DFT results

Crystal & Case & Theory & r_H–N (bond formed during the reaction) [angstrom] & H-N MBO (bond formed on reaction) \\
\hline
product complex formed when Sb(N(CH3)2)3 is protonolyzed by HCOOH in the gas phase to Sb(N(CH3)2)2(HCOO) and HN(CH3)2 & singlet state & ωB97X-D3(BJ) & 1.01 & 0.96 \\